Calculated properties

Calculations on electrons in CaZrN₂ (space group R-3m) with r²SCAN+SOC (remark: The undoped crystal's own electrons and holes change the coefficient by 10 μV/K or more up to 10¹⁸ per cm³ at 900 K, and the second set's often at heavier doping and lower temperature too. Those values hang on the gap, and on giving electrons and holes the same relaxation time. r2SCAN usually makes a gap too narrow. HSE06 gives these bands a gap of 1.38 eV) yield a highest power factor normalised by the relaxation time at 300 K of 10 ×10¹⁰ W/(m K² s), a highest power factor normalised by the relaxation time at 600 K of 28 ×10¹⁰ W/(m K² s) and a highest power factor normalised by the relaxation time at 900 K of 50 ×10¹⁰ W/(m K² s).

With HSE06+SOC, we obtain for electrons in thallium gallium diselenide (TlGaSe₂) (space group I4/mcm) a highest power factor normalised by the relaxation time at 300 K of 2.8 ×10¹⁰ W/(m K² s), a highest power factor normalised by the relaxation time at 600 K of 10 ×10¹⁰ W/(m K² s) and a highest power factor normalised by the relaxation time at 900 K of 20 ×10¹⁰ W/(m K² s).

With HSE06 hybrid DFT, we obtain for holes in Sm₂SCl₄ (space group C2/c) a highest power factor normalised by the relaxation time at 300 K of 14 ×10¹⁰ W/(m K² s), a highest power factor normalised by the relaxation time at 600 K of 19 ×10¹⁰ W/(m K² s) and a highest power factor normalised by the relaxation time at 900 K of 21 ×10¹⁰ W/(m K² s).

Calculations on holes in C₁₂H₁₂CdN₁₂ (space group P-1) with r²SCAN+SOC (remark: The holes are so heavy that they may hop rather than move in bands, which the calculation assumes) yield a highest power factor normalised by the relaxation time at 300 K of 2.2 ×10¹⁰ W/(m K² s), a highest power factor normalised by the relaxation time at 600 K of 3.9 ×10¹⁰ W/(m K² s) and a highest power factor normalised by the relaxation time at 900 K of 4.8 ×10¹⁰ W/(m K² s).

With r²SCAN+SOC, we obtain for electrons in Ba2SrUO6 (space group P21/c) (remark: The electrons are so heavy that they may hop rather than move in bands, which the calculation assumes) a highest power factor normalised by the relaxation time at 300 K of 0.32 ×10¹⁰ W/(m K² s), a highest power factor normalised by the relaxation time at 600 K of 0.17 ×10¹⁰ W/(m K² s) and a highest power factor normalised by the relaxation time at 900 K of 0.12 ×10¹⁰ W/(m K² s).

With HSE06+SOC, we obtain for electrons in LaAgSnTe₃ (space group P2₁/m) a highest power factor normalised by the relaxation time at 300 K of 9.2 ×10¹⁰ W/(m K² s), a highest power factor normalised by the relaxation time at 600 K of 21 ×10¹⁰ W/(m K² s) and a highest power factor normalised by the relaxation time at 900 K of 29 ×10¹⁰ W/(m K² s).

Calculations on electrons in yttrium zirconate pyrochlore with r²SCAN+SOC yield a highest power factor normalised by the relaxation time at 300 K of 3.5 ×10¹⁰ W/(m K² s), a highest power factor normalised by the relaxation time at 600 K of 9.0 ×10¹⁰ W/(m K² s) and a highest power factor normalised by the relaxation time at 900 K of 15 ×10¹⁰ W/(m K² s).

With r²SCAN+SOC, we obtain for electrons in Tl2TiO3 (space group Pnma) a highest power factor normalised by the relaxation time at 300 K of 5.8 ×10¹⁰ W/(m K² s), a highest power factor normalised by the relaxation time at 600 K of 18 ×10¹⁰ W/(m K² s) and a highest power factor normalised by the relaxation time at 900 K of 32 ×10¹⁰ W/(m K² s).

With HSE06+SOC, we obtain for holes in ordered In₀.₂₅Al₀.₇₅Sb (space group P-43m) a highest power factor normalised by the relaxation time at 300 K of 5.4 ×10¹⁰ W/(m K² s), a highest power factor normalised by the relaxation time at 600 K of 16 ×10¹⁰ W/(m K² s) and a highest power factor normalised by the relaxation time at 900 K of 34 ×10¹⁰ W/(m K² s).

Calculations on electrons in Cd(C₄H₃N₂Cl)₂(SCN)₂ (space group P-1) with HSE06+SOC yield a highest power factor normalised by the relaxation time at 300 K of 6.0 ×10¹⁰ W/(m K² s), a highest power factor normalised by the relaxation time at 600 K of 11 ×10¹⁰ W/(m K² s) and a highest power factor normalised by the relaxation time at 900 K of 13 ×10¹⁰ W/(m K² s).

With r²SCAN+SOC, we obtain for electrons in magnesium diselenite (MgSe₂O₅) (space group Pbcn) a highest power factor normalised by the relaxation time at 300 K of 4.9 ×10¹⁰ W/(m K² s), a highest power factor normalised by the relaxation time at 600 K of 11 ×10¹⁰ W/(m K² s) and a highest power factor normalised by the relaxation time at 900 K of 16 ×10¹⁰ W/(m K² s).

With r²SCAN+SOC, we obtain for electrons in Ca3MoO6 (space group C2/m) a (PF/τ)_max (300 K, abs(S) ≥ 100 μV/K) of 12 ×10¹⁰ W/(m K² s).

With HSE06+SOC, we obtain for electrons in Sr₃Ti₂O₅F₄ (space group I4/mmm) a (PF/τ)_max (300 K, abs(S) ≥ 100 μV/K) of 6.2 ×10¹⁰ W/(m K² s).

Calculations on holes in In₃SiF₇ (space group Cm) with HSE06+SOC yield a highest power factor normalised by the relaxation time at 300 K of 18 ×10¹⁰ W/(m K² s), a highest power factor normalised by the relaxation time at 600 K of 33 ×10¹⁰ W/(m K² s) and a highest power factor normalised by the relaxation time at 900 K of 43 ×10¹⁰ W/(m K² s).

Calculations on holes in SrGeF6 (space group Fm-3m) with r²SCAN+SOC (remark: The holes are so heavy that they may hop rather than move in bands, which the calculation assumes) yield a highest power factor normalised by the relaxation time at 300 K of 19 ×10¹⁰ W/(m K² s), a highest power factor normalised by the relaxation time at 600 K of 19 ×10¹⁰ W/(m K² s) and a highest power factor normalised by the relaxation time at 900 K of 17 ×10¹⁰ W/(m K² s).

With r²SCAN+SOC, we obtain for holes in BiZnO₂F (space group P4mm) a highest power factor normalised by the relaxation time at 300 K of 12 ×10¹⁰ W/(m K² s), a highest power factor normalised by the relaxation time at 600 K of 22 ×10¹⁰ W/(m K² s) and a highest power factor normalised by the relaxation time at 900 K of 33 ×10¹⁰ W/(m K² s).

Calculations on holes in MgSb₂Te₄ (space group R-3m) with r²SCAN+SOC (remark: The undoped crystal's own electrons and holes change the coefficient by 10 μV/K or more up to 10¹⁸ per cm³ at 600 K and up to 10¹⁹ at 900 K, and the second set's often at heavier doping and lower temperature too. Those values, of which some even have their sign reversed, hang on the gap, and on giving electrons and holes the same relaxation time. r2SCAN usually makes a gap too narrow. HSE06 gives these bands a gap of 0.48 eV) yield a highest power factor normalised by the relaxation time at 300 K of 8.5 ×10¹⁰ W/(m K² s), a highest power factor normalised by the relaxation time at 600 K of 32 ×10¹⁰ W/(m K² s) and a highest power factor normalised by the relaxation time at 900 K of 57 ×10¹⁰ W/(m K² s).

Calculations on electrons in MgBe₂S₃ (space group Cc) with r²SCAN+SOC yield a (PF/τ)_max (300 K, abs(S) ≥ 100 μV/K) of 2.7 ×10¹⁰ W/(m K² s) and a (PF/τ)_max (600 K, abs(S) ≥ 100 μV/K) of 17 ×10¹⁰ W/(m K² s).

With r²SCAN+SOC, we obtain for electrons in BeZnGe₂As₄ (space group I-4) (remark: The undoped crystal's own electrons and holes change the coefficient by 10 μV/K or more up to 10¹⁸ per cm³ at 900 K, and the second set's often at heavier doping and lower temperature too. Those values hang on the gap, and on giving electrons and holes the same relaxation time. r2SCAN usually makes a gap too narrow. HSE06 gives these bands a gap of 1.20 eV) a highest power factor normalised by the relaxation time at 300 K of 16 ×10¹⁰ W/(m K² s), a highest power factor normalised by the relaxation time at 600 K of 53 ×10¹⁰ W/(m K² s) and a highest power factor normalised by the relaxation time at 900 K of 96 ×10¹⁰ W/(m K² s).

With r²SCAN+SOC, we obtain for holes in Na3SbO4 (space group P2/c) (remark: The holes are so heavy that they may hop rather than move in bands, which the calculation assumes) a highest power factor normalised by the relaxation time at 300 K of 18 ×10¹⁰ W/(m K² s), a highest power factor normalised by the relaxation time at 600 K of 16 ×10¹⁰ W/(m K² s) and a highest power factor normalised by the relaxation time at 900 K of 14 ×10¹⁰ W/(m K² s).

Calculations on electrons in KMgSb (space group P4/nmm) with HSE06+SOC yield a highest power factor normalised by the relaxation time at 300 K of 13 ×10¹⁰ W/(m K² s), a highest power factor normalised by the relaxation time at 600 K of 45 ×10¹⁰ W/(m K² s) and a highest power factor normalised by the relaxation time at 900 K of 86 ×10¹⁰ W/(m K² s).

Calculations on electrons in Li₂CaTa₂O₇ (space group Cmcm) with r²SCAN+SOC yield a highest power factor normalised by the relaxation time at 300 K of 9.9 ×10¹⁰ W/(m K² s), a highest power factor normalised by the relaxation time at 600 K of 23 ×10¹⁰ W/(m K² s) and a highest power factor normalised by the relaxation time at 900 K of 36 ×10¹⁰ W/(m K² s).

Calculations on electrons in CdZnO2 (space group Pmn21) with HSE06+SOC yield a highest power factor normalised by the relaxation time at 300 K of 1.8 ×10¹⁰ W/(m K² s), a highest power factor normalised by the relaxation time at 600 K of 4.9 ×10¹⁰ W/(m K² s) and a highest power factor normalised by the relaxation time at 900 K of 8.9 ×10¹⁰ W/(m K² s).

With r²SCAN+SOC, we obtain for electrons in Ag₂AuPS₄ (space group Fmm2) a highest power factor normalised by the relaxation time at 300 K of 13 ×10¹⁰ W/(m K² s), a highest power factor normalised by the relaxation time at 600 K of 31 ×10¹⁰ W/(m K² s) and a highest power factor normalised by the relaxation time at 900 K of 50 ×10¹⁰ W/(m K² s).